Computed values

1. orthorhombic Ti<sub>2</sub>TaAlIr<sub>4</sub>Co<sub>8</sub> (No. 42): GAM (remark: doubtful: it includes the strain energy of another functional's geometry) ΔH<sub>mix</sub> relative to TiTaIr<sub>2</sub>Co<sub>4</sub> (Pmm2) and TiAlIr<sub>2</sub>Co<sub>4</sub> (Pmm2) 4.112 meV/atom